DFT results

the asymmetric 52.2° grain boundary (3 -4 0)/(2 -11 10) (Σ75) in bcc W | RPBE (remark: not checked against measurements) | specific grain boundary energy 2.36 J/m2